{"compound": "Ce3In", "space_group": "Pm-3m", "method": "r²SCAN", "Ce 5d orbital occupancy per atom": 2.2, "occupied Ce 5d band center relative to the Fermi level [eV]": -1.23, "Ce 4f orbital occupancy per atom": 1.1, "occupied Ce 4f band center relative to the Fermi level [eV]": -0.37, "In 5s orbital occupancy per atom": 1.1, "occupied In 5s band center relative to the Fermi level [eV]": -5.29}
{"compound": "Mg3Ag6Al2", "space_group": "P-1", "method": "r²SCAN", "Ag 4d orbital occupancy per atom": 9.8, "occupied Ag 4d band center relative to the Fermi level [eV]": -5.44, "Al 3p orbital occupancy per atom": 2.9, "occupied Al 3p band center relative to the Fermi level [eV]": -3.33}
{"compound": "La2Au4SnSb", "space_group": "P-3m1", "method": "r²SCAN", "Sb 5p orbital occupancy per atom": 3.7, "occupied Sb 5p band center relative to the Fermi level [eV]": -2.93}
{"compound": "ZrTiCoPd", "space_group": "P4mm", "method": "r²SCAN", "Zr 4d orbital occupancy per atom": 3.1, "occupied Zr 4d band center relative to the Fermi level [eV]": -1.95, "Ti 3d orbital occupancy per atom": 2.9, "occupied Ti 3d band center relative to the Fermi level [eV]": -2.41, "Co 3d orbital occupancy per atom": 7.8, "occupied Co 3d band center relative to the Fermi level [eV]": -2.46}
{"compound": "Y3IrAl3SnGe", "space_group": "P-6", "method": "r²SCAN", "Ge 4p orbital occupancy per atom": 3.1, "occupied Ge 4p band center relative to the Fermi level [eV]": -3.02}
{"compound": "Ce2P3N7", "space_group": "C2/c", "method": "r²SCAN", "Ce 5d orbital occupancy per atom": 1.3, "Ce 5d-band center vs. VBM (occupied states) [eV]": -4.85, "Ce 4f orbital occupancy per atom": 1.2, "Ce 4f-band center vs. VBM (occupied states) [eV]": -0.47, "P 3p orbital occupancy per atom": 1.3, "P 3p-band center vs. VBM (occupied states) [eV]": -8.07}
{"compound": "Rb3U3TiS8", "space_group": "R-3m", "method": "r2SCAN+rVV10", "Rb 4p orbital occupancy per atom": 6.0, "occupied Rb 4p band center relative to the Fermi level [eV]": -12.26, "U 6d orbital occupancy per atom": 2.2, "U 5f orbital occupancy per atom": 3.0, "occupied U 5f band center relative to the Fermi level [eV]": -0.90, "Ti 3d orbital occupancy per atom": 2.6}
{"compound": "Y2FeSn6", "space_group": "Cmmm", "method": "r²SCAN", "Sn 5p orbital occupancy per atom": 2.7, "occupied Sn 5p band center relative to the Fermi level [eV]": -2.96}